| crystal | symmetry | functional | bulk modulus [GPa] |
|---|---|---|---|
| tetragonal LiY2MgSn2Bi2 | P-4m2 | r2SCAN meta-GGA | 53 |